a free-standing Hf0.5Zr0.5O2 slab (parent phase: monoclinic P21/c, orientation: (100), cation layers: 6) (alternating Hf and Zr planes, -3% biaxial strain, clean surfaces) was studied in r2SCAN+rVV10 (remark: not checked against measurements), where its mean effective coordination number CN_eff for cation plane 1 from the top surface and its counterpart from the bottom surface equals 5.5, its mean effective coordination number CN_eff for cation plane 2 from the top surface and its counterpart from the bottom surface equals 6.8 and its mean effective coordination number CN_eff for cation plane 3 from the top surface and its counterpart from the bottom surface equals 6.8.
a substrate-free ZrO2 film 8 cation layers thick, cut parallel to the (112) plane of the tetragonal P42/nmc crystal (indices w.r.t. 3.6×3.6×5.2 Å cell, O swapped for 2 F on both sides, 1× per side per 37 Å²) was studied in r2SCAN+rVV10 (remark: not checked against measurements; it may have no barrier to the lower form; only metastable), where its mean effective coordination number CN_eff for cation plane 1 from the top surface and its counterpart from the bottom surface equals 5.6, its mean effective coordination number CN_eff for cation plane 2 from the top surface and its counterpart from the bottom surface equals 6.1, its mean effective coordination number CN_eff for cation plane 3 from the top surface and its counterpart from the bottom surface equals 6.8 and its mean effective coordination number CN_eff for cation plane 4 from the top surface and its counterpart from the bottom surface equals 6.4.
Within r2SCAN+rVV10, a free-standing (001) film of 6 cation layers cut from polar orthorhombic (Pca21) HfO2 (polar axis c, with 1 × (O replaced by 2 F) on each face per 26 Å² cell, faces named by its polarization as cut) (remark: not checked against measurements; the film left that phase as it relaxed, and what it became depends on the search) is found to have an effective coordination number in cation layer 1, counted from the positively polarized surface of 6.1, an effective coordination number in cation layer 2, counted from the positively polarized surface of 6.7, an effective coordination number in cation layer 3, counted from the positively polarized surface of 6.7, an effective coordination number in cation layer 4, counted from the positively polarized surface of 6.7, an effective coordination number in cation layer 5, counted from the positively polarized surface of 6.6 and an effective coordination number in cation layer 6, counted from the positively polarized surface of 6.1.